Simulation summary

Calculations on MoBe12 (space group I4/mmm) with r²SCAN yield a net magnetic moment μ of 0.00 μB per atom.
With r²SCAN+D4, we obtain for IOSc (space group P21/c, no. 14) a net magnetic moment μ of 0.00 μB per atom.
Calculations on AsMgNi (space group P4/nmm, no. 129) with r²SCAN yield a net magnetic moment μ of 0.00 μB per atom.
With r²SCAN, we obtain for KO4PtSb (space group Pnma, no. 62) a net magnetic moment μ of 0.00 μB per atom.
Calculations on PbLa2S4 (space group P2221) with r²SCAN+rVV10 yield a net magnetic moment μ of 0.00 μB per atom.
Calculations on O4Rb2W (space group Cmcm, no. 63) with r²SCAN yield a net magnetic moment μ of 0.00 μB per atom.
Calculations on CuEr3S7Si (space group P63, no. 173) with r²SCAN+rVV10 (remark: 4f moments left out) yield a net magnetic moment μ of 0.00 μB per atom.
With optB86b-vdW, we obtain for AuCl4Tl (space group C2/c, no. 15) a net magnetic moment μ of 0.00 μB per atom.